Within HSE12, an ultrathin sheet of LaFI₂ (bilayer, 180° twist, I on top of F) is found to have an electron affinity (EA) of 3.25 eV.
An ultrathin sheet of SnAt₂ was studied in rVV10, where its electron affinity (EA) equals 4.08 eV.